First-principles data

Formula  Symmetry  Method  Result
O4 Tc1 V1  I4_1md  DFT-r2SCAN  maximum local moment m_max 1.50 μ_B; magnetization 0.00 T; energy change from FM to the most stable non-FM ordering -18 meV per magnetic atom
Rh2 Sc1 V1  Fm-3m  DFT-r2SCAN  maximum local moment m_max 1.80 μ_B; magnetization 0.00 T; abs((N_↑ − N_↓)/(N_↑ + N_↓)) at EF 0.00 %; energy change from FM to the most stable non-FM ordering -32 meV per magnetic atom
Co3MnF12  C2/c  r2SCAN+U  maximum local moment m_max 3.24 μ_B; magnetization 0.00 T; energy change from FM to the most stable non-FM ordering -114 meV per magnetic atom
Fe6 O12 W1  R-3  DFT-HSE06  maximum local moment m_max 3.97 μ_B; magnetization 0.00 T; energy change from FM to the most stable non-FM ordering -107 meV per magnetic atom
Cr1 Ir1 Ni2  P4_2/mmc  DFT-r2SCAN  maximum local moment m_max 2.42 μ_B; magnetization 0.00 T; abs((N_↑ − N_↓)/(N_↑ + N_↓)) at EF 0.00 %; energy change from FM to the most stable non-FM ordering -7 meV per magnetic atom
Fe1 Pd1 W2  P-1  DFT-r2SCAN  maximum local moment m_max 3.29 μ_B; abs((N_↑ − N_↓)/(N_↑ + N_↓)) at EF 34 %
B1 Co1 Mn1 O5  P-1  r2SCAN+U  maximum local moment m_max 2.58 μ_B; magnetization 0.00 T; energy change from FM to the most stable non-FM ordering -5 meV per magnetic atom
Mn2 N8 Si5  P2_1  DFT-r2SCAN  maximum local moment m_max 3.98 μ_B; magnetization 0.00 T; energy change from FM to the most stable non-FM ordering -74 meV per magnetic atom